Within r²SCAN+rVV10//rev-vdW-DF2, C2 on Ru(0001) (remark: the same calculation in rev-vdW-DF2 missed its lab check) is found to have a formation energy w.r.t. CH$_4$(g) + H$_2$(g) of 3.14 eV.

O interstitial in amorphous InGaZnO$_4$ (cooling rate 270 K/ps) (at a site where it rests at charge 0 as a peroxide ion, with O bonded to Zn at 2.00 Å, In at 2.07 Å, Ga at 2.30 Å, and O bonded to Ga at 1.95 Å, In at 2.31 Å, In at 2.56 Å, Fermi level at the conduction band minimum, against ½O2) was studied in HSE06 (remark: a learned potential made the glass; not checked against measurements, and a related check on crystals missed; a single hole may be bound too weakly; one site in one model), where its charged-state formation energy (q = -1) equals 0.40 eV.